HLE17 gives BaIn2SnO6 (R-3, rhombohedral) (using the SrIn2SnO6 cell parameters) an electron effective mass of 0.42 electron masses.